When orthorhombic RbAgO2 in Cmcm, No. 63 is calculated with HSE06, the calculated least direct gap is 3.17 eV.